First-principles data

A S_P center in trigonal As3 Ga3 In1 P1 in P3m1, No. 156 (1/4 substitution) was studied in r²SCAN+SOC (remark: doubtful: it includes the strain energy of another functional's geometry), where its substitution energy equals 0.33 eV.